an Ag_3 cluster adsorbed on the α-cristobalite SiO2(101) surface at a coverage of 4.9 single silanols/nm² (lowest-energy geometry found, no chemical reaction with the support) was studied in DFT-PBEsol (remark: the same calculation in r2SCAN+rVV10 missed its lab check), where its binding energy per atom against isolated adatoms (positive if bound) equals 1.08 eV, its energy to detach one atom as an isolated adatom equals 0.99 eV, its energy per atom relative to the bulk metal equals 1.77 eV and its binding energy per atom against free atoms (positive if bound) equals 1.32 eV.

Within r2SCAN+rVV10, pseudomorphic Al/Au(110) (1 ML) (remark: includes a change of the substrate itself; a form with a torn or sheared substrate is lower) is found to have a work function of 4.01 eV, a shortest distance from the first layer to substrate Au of 2.57 Å, a Bader charge per atom of the first layer of 1.69 e and a magnitude of the top layer's Hirshfeld spin moment per atom of 0.00 μB.

Within ωB97M(2)//PBE0-D3(BJ), the gas-phase reaction [GaF3]2 → 2 GaF3 is found to have a dissociation enthalpy at 298 K of 167.3 kJ/mol.

Within RPBE//r2SCAN+rVV10, the reaction Mo(C6H6)2 → C12H11Mo* + H* (by C-H scission, with the H going to the surface's N) on clean (100)-oriented TiN surface (A = 1.16 nm² per cell) (remark: not checked against measurements; a structure isn't fully relaxed) is found to have a reaction energy (from the separated reactants to the adsorbed products) of 1.57 eV.

the argon–lutetium neutral-atom pair in isolation (lowest state found, head-on (180° c.m. scattering), c.m. energies) was studied in scalar-relativistic r2SCAN (remark: not checked against measurements), where its distance of closest approach (at 1 eV) equals 2.379 Å, its distance of closest approach (at 3 eV) equals 2.035 Å, its distance of closest approach (at 10 eV) equals 1.699 Å, its distance of closest approach (at 30 eV) equals 1.396 Å, its distance of closest approach (at 100 eV) equals 1.078 Å and its distance of closest approach (at 300 eV) equals 0.827 Å.

Within hybrid DFT (HSE06), a zirconium dopant on an yttrium site (Zr_Y) in cubic Y2O3 (at the 8a Wyckoff position with 6 O nearest neighbours, average distance 2.28 Å) (remark: a lower state may be missing; this method missed its lab check on levels) is found to have a zero phonon line (hole capture at charge 0) of 5.05 eV, a relaxation energy (hole capture at charge 0) of 1.21 eV, a mean phonon energy (hole capture at charge 0) of 57 meV, a lower bound on the Huang Rhys factor (hole capture at charge 0) of 21.2, a classical barrier to nonradiative capture (hole capture at charge 0) of 3.05 eV and an emission peak if radiative (hole capture at charge 0) of 3.84 eV.

an isolated Ir adatom on the bare InAs(110) surface was studied in r2SCAN+rVV10 (remark: this method missed its lab check on barriers; the adatom is metastable, as it's lower once it enters or rearranges the surface; it may sink or react before it hops; it lies within the top layers, so is no ordinary adatom), where its hopping diffusion barrier in the second easiest direction equals 1.753 eV.

The ligand transfer Cl* + Hhfac → hfac* + HCl, which hands hfac to a top Mg atom (originally bonded to 5 Cl) on (10-14)-oriented MgCl2 surface (surface area of 1.56 nm² per cell) was studied in r2SCAN+rVV10 (remark: the saddle may be that of another motion), where its O-Mg distance at the transition state (a bond that the reaction forms) equals 2.01 Å, its H-Cl distance at the transition state (a bond that the reaction forms) equals 1.29 Å, its H-O distance at the transition state (a bond that the reaction breaks) equals 3.05 Å, its Cl-Mg distance at the transition state (a bond that the reaction breaks, shorter of two) equals 2.64 Å, its Cl-Mg distance at the transition state (a bond that the reaction breaks, longer of two) equals 3.67 Å and its lower bound on the transition state's imaginary frequency equals 123 cm-1.

Within r2SCAN+rVV10, adsorbed ClF3 on a fluorinated monoclinic ZrO2 (-111) surface carrying 18.0 F atoms per nm² (0.75 intact molecules per nm²) (remark: partly dissociated, with a bond stretched by over 18%; the surface is metastable, as it has a lower form; a bond of the surface opens) is found to have a net Bader charge on the adsorbate of 0.01 e and a vacuum level shift on adsorption of -0.57 eV.

an isolated pair of neutral Br and W atoms (lowest electronic state found, head-on collision, by centre-of-mass energy) was studied in scalar-relativistic LDA (remark: not checked against measurements), where its distance of closest approach (at 300 eV) equals 0.916 Å, its distance of closest approach (at 1000 eV) equals 0.678 Å and its distance of closest approach (at 3000 eV) equals 0.502 Å.

the gas-phase reaction Hf(CF3)(OMe)3 → Hf(CF3)(OMe)2 + OMe was studied in a collision-limit estimate on PBE0-D3(BJ) (remark: not checked against measurements; a species has a lower, rearranged form), where its log10 of an upper bound on the high-pressure rate constant in s⁻¹ (200 °C) equals -34.8, its log10 of an upper bound on the high-pressure rate constant in s⁻¹ (300 °C) equals -25.1 and its log10 of an upper bound on the high-pressure rate constant in s⁻¹ (400 °C) equals -18.4.

Within r2SCAN+rVV10, a single Ir adatom on a pseudomorphic Ir bilayer on the Ru(0001) surface (remark: this method missed its lab check on metal adatoms; the program warned about an electronic state; the added element's arrangement is assumed) is found to have an adsorption energy from the free atom (negative if bound) of -5.713 eV.

H_i in the interfacial region of HfO2 on Si(001) (7.9 Å into the Si from interface 2, the lower (001) face of Si against HfO2, bonded to 2 Si at charge +1, bonded to 1 Si at charge -1, Fermi level at the VBM of Si, against H2 molecules) was studied in HISS (remark: one site in one model; not checked against measurements), where its formation energy (charge 0) equals 1.81 eV and its formation energy (charge -1) equals 2.84 eV.

An ordered monolayer of the sulfonic acid C6H6O3S (R-SO3H → RSO3* + H*, R = phenyl, H* on a surface anion) on clean α-Al2O3(0001) surface (molecules packed at 5.11 per nm², 2 to a cell) was studied in optB88-vdW on rev-vdW-DF2 geometries (remark: not checked against measurements; includes a rearrangement of the surface), where its reaction energy per molecule (from the uncoated surface and the gas, negative if favourable) equals -3.01 eV.

Within PBEsol on r2SCAN geometries, a single interstitial Sr atom in a-Si3N4 (most stable site in each amorphous cell, cell-averaged) (remark: not checked against measurements; a learned potential made the glass; the guest binds to a flaw of the glass in some cells; a charge between them is left out, as it didn't stay on the guest) is found to have a transition level above valence band (+2/0) of 1.22 eV.

gaseous BMe(OtBu) (name: (tert-butoxo)(methyl)boron) was studied in binary-encounter-Bethe (BEB) theory on Hartree-Fock orbitals with an ωB97M-V threshold (remark: not checked against measurements), where its peak total electron-impact ionization cross section equals 16.5 Å² and its electron energy at the peak of the ionization cross section equals 77 eV.

the monoanion [HfF(OH)4(H2O)]⁻ in water solution (octahedral, S = 0) was studied in B3LYP-D4/C-PCM with no outer waters, where its highest harmonic wavenumber equals 3852 cm-1.

the 180° domain wall on (110) in tetragonal BaTiO3 (with a and b clamped to SrTiO3) was studied in HSE06 on r2SCAN+rVV10 geometries (remark: not checked against measurements), where its theoretical band gap (of a single domain, on the supercell's k-mesh) equals 3.42 eV, its theoretical band gap (with the walls, on the supercell's k-mesh) equals 3.40 eV, its valence band edge relative to a single domain's equals 0.00 eV and its conduction band edge relative to a single domain's equals -0.01 eV.

Interstitial Mg in trigonal Te (P3121) (with the pure elements as reservoirs) was studied in r2SCAN+rVV10 with HSE06 band edges (remark: an unsure finite-size correction; a lower state may be missing; not checked against measurements), where its formation energy with Fermi level in mid gap equals -0.44 eV and its most stable charge with Fermi level in mid gap equals 2 e.

the Σ5 (001) twist grain boundary in CsCl-type RhAl was studied in DFT (r2SCAN) (remark: not checked against measurements), where its work of separation equals 3.34 J/m².

the gas-phase ion-pair dissociation e⁻ + MoOFCl → MoFCl⁺ + O⁻ + e⁻ was studied in r2SCAN-D4//ωB97X-D3(BJ) (remark: not checked against measurements), where its thermochemical threshold energy at 0 K equals 13.99 eV.

An In atom (neighbours O at 2.04, 2.11, 2.11, 2.14 and 2.17 Å; nearest metal In at 3.10 Å; 2.07 Å from the defect) at an O vacancy (charge +2; the missing O was bonded to 3 In; nearest metals In at 2.1 Å, In at 2.1 Å, In at 2.3 Å, In at 3.5 Å and In at 3.6 Å) in am-In2O3 was studied in HSE06 ΔSCF on r2SCAN geometries (remark: not checked against measurements; a learned potential made the glass; includes a lasting rearrangement of the glass; without the cell's charged background, about 0.2 eV higher per unit of positive charge), where its core-level In 3d binding-energy shift (relative to its element's mean in the defect-free film) equals -0.17 eV.

The close-packed step with a triangular microfacet (type B) between (111) terraces of Ir (Fm-3m) (non-reconstructed (331) vicinal slab, 1 ML step height, 5.5 Å terrace width) was studied in LDA on rescaled PBEsol geometries (remark: the same calculation in r2SCAN+rVV10 missed its lab check), where its step formation energy per period equals 710 meV and its step formation energy per length equals 262.4 meV/Å.

The hydrogen-iron pair (H_i–Fe_Ga) in beta-Ga2O3 (charge +1, spin 5/2, on the Ga site with 6 O at a mean 2.00 Å, about Cs symmetry, nucleus: Fe with 6 O at 1.92 to 2.16 Å, part of the defect and with the most spin) was studied in hybrid DFT (HSE06) (remark: transition-metal guests' couplings missed their lab check; the orbital term is left out, and may be large), where its isotropic ⁵⁷Fe hyperfine coupling a equals -20.1 MHz and its axial ⁵⁷Fe hyperfine coupling b (A∥ = a + 2b) equals -0.14 MHz.